In4Al2B2SbAs7 (space group Cm)
functional: DFT-LDA
remark: doubtful: it includes the strain energy of another functional's geometry
mixing energy relative to In2AlBAs4 and In2AlBSb4 in the Amm2 structure: 14.98 meV atom⁻¹